Simulation summary

| Compound | Symmetry | Method | Remark | Alloy formation enthalpy from the Pm-3m parent compounds Ti4N and V4N [meV/atom] |
|---|---|---|---|---|
| Ti2V2N | P4/mmm, no. 123 | r²SCAN | doubtful: the cell and its end members may not have kept one structure | -22.21 |